Calculated properties

Compound; Space group; System; Functional; Result
Mg₁₂Zn₁₁SiSe₂₄; Pm; -; HSEsol; mean atomic volume 24.2 Å^3/atom
MnIr₄ intermetallic; I4/m; ion: Ir, by: vacancy, directions: 1; a learned potential (on structures that it relaxed and DFT didn't); Ir vacancy migration barrier along the lowest-energy path (machine-learning potential) 2.24 eV
BaAu2SiSe4; I222; -; r2SCAN+rVV10; "G-modulus 11 GPa; Young's modulus E 30 GPa"
Ta2Te; P4/nmm; -; r2SCAN+D4; net spin moment 0.00 μ_B/atom
mercury zinc selenide Hg₄ZnSe₅; R3m; -; r2SCAN+rVV10; net spin moment 0.00 μ_B/atom
Zr₂NiAl₃ intermetallic; R3̄m; -; DFT-r2SCAN; "crystal density 5.38 g/cc; ΔE vs. competing phases 6 meV/atom; E_coh per atom 5.10 eV atom⁻¹; N(EF) 0.27 per eV per atom"
K8Li8Pb7TiF48; P312; -; PBE0; calculated bandgap energy 6.71 eV
Te₂SeO₇; Pmn2₁; -; DFT-r2SCAN; mean atomic volume 15.7 Å^3/atom